crystal	space group	functional	result
Ba1 Ga1 O5 W1	C2/c, no. 15	r2SCAN+U shifted to the HSE06 gap	direct absorption at 589 nm 6.4 per μm
Be1 S5 Sr2 U1	Cmc2_1, no. 36	r2SCAN shifted to the HSE06 gap	direct absorption at 589 nm 0.53 per μm; efficiency of an ideal solar cell 0.5 μm thick by direct absorption 19.2 %